DFT results

- β-gallium oxide (C2/m), (Li_Ga–N_O) defect complex, in its lowest form at each charge: HSE06 (remark: the supercell may bias an open shell's anisotropy; not checked against measurements) lowest of the three principal elastic dipole components, charge +2, Fermi level pinned to the VBM (positive = lattice dilation) -1.6 eV, elastic dipole tensor, middle principal component, q = +2, EF at VBM, positive if the defect expands the lattice 2.8 eV, elastic dipole tensor, max. principal value (q = +2, EF at VBM, > 0 for expansion) 12.1 eV
- zinc oxide (ZnO), point defect Vac_Zn, net spin 1 μB at charge -1 and 0 μB at charge -2: DD-r2SCAN + one-dimensional multiphonon theory with HSE06 coupling (remark: the carrier changes its orbital on the way; from an extrapolated curve; near or past the s-wave limit, so it only shows fast capture; depends on where the coupling is taken; such values missed their lab check badly, and real capture can be far faster) direct NMP hole capture cross section, 300 K, charge state -2 3.5e-15 cm²
- clean GaAs (110), reaction AsH3(g) → AsH2* + H* (dissociative adsorption; AsH2 goes to the Ga atom and H to the As atom) at two bonded surface atoms (bare Ga and bare As), 1.35 nm² cell: ωB97M-V//r2SCAN+rVV10 (remark: r2SCAN+rVV10 missed its lab check on barriers) surface reaction barrier from the adsorbed reactant, E_act 1.52 eV, transition-state energy relative to the separated reactants 0.86 eV, activation energy of the reverse reaction 1.59 eV
- Ru(0001) surface with a 1/4 ML p(2×2) oxygen adlayer in hcp hollow sites, surface O atom (bonded to Ru, and to W of the adsorbate; 0.8 Å above the adsorbate-free surface's top heavy atom) beside intact adsorbed WF6, coverage 0.99 per nm²: r2SCAN+rVV10 (remark: partly dissociated, with a bond stretched by over 18%; a bond of the surface opens) d(O–Ru) 2.00 Å, r(O_surf–W_ads) 1.79 Å
- indium zinc oxide (amorphous, 2 In per 1 Zn), In atom (bonded to 5 O; 3.86 Å from the defect) at interstitial H (charge +1; as a hydroxyl; nearest metals In at 2.6 Å, Zn at 2.6 Å, In at 2.7 Å, In at 3.1 Å and In at 3.2 Å): r2SCAN (remark: such values missed their lab check, which had only other elements; a learned potential made the glass; includes a lasting rearrangement of the glass) ¹¹⁵In quadrupolar coupling constant C_Q 390 MHz, quadrupole asymmetry parameter η 0.88
- a-SiO2 (4.1 OH/nm²), reaction OH* + AcOH → OAc* + H2O (AcOH = acetic acid), 1.45 nm² cell: ωB97M-V//r2SCAN+rVV10 (remark: not checked against measurements; one patch of a glass that a learned potential made; the slab has a lower form) ΔE_rxn (separated reactants → adsorbed products) -0.50 eV, ΔEr for non-interacting reactants going to non-interacting products -0.02 eV, ΔE, separated reactants → separated products, annealed surface -0.16 eV, reaction energy for desorption of the gaseous product 0.48 eV
- non-crystalline In–Ga–Zn oxide with [In]:[Ga]:[Zn] = 4:2:3, O atom (neighbours Ga at 1.89 Å (which has 4 O), Ga at 1.92 Å (5 O), In at 2.29 Å (5 O), In at 2.30 Å (6 O)), defect-free, quenched sample 1, 1 eV broadening, energy scale calibrated to ZnO's measured peak: r2SCAN with half a core hole (remark: such values missed their lab check; a learned potential made the glass) X-ray absorption onset E_onset at the O K edge (0.25 Mb criterion) 532.41 eV, spectral centroid Ec of the oxygen K-edge absorption in the range 528 to 548 eV 538.69 eV, photon energy of the 1st of 3 absorption maxima at the oxygen K edge 534.8 eV, hν at the 2nd of 3 O K-edge absorption maxima 537.3 eV, O K-edge XANES peak position (peak 3 of 3) 540.3 eV
- H-covered Ge(001)-2×1 with one As atom in place of the first atom's dimer partner, reaction H* + H* → H2(g) (recombinative desorption) at neighbouring atoms of two dimers in one row (Ge-H and Ge-H), no H on As, 2.56 nm² cell: transition-state theory on RPBE//r2SCAN+rVV10 (remark: r2SCAN+rVV10 missed its lab check on barriers) log k (base 10, s⁻¹), 300 °C 1.4, log k (base 10, s⁻¹), 400 °C 3.2, log k (base 10, s⁻¹), 500 °C 4.5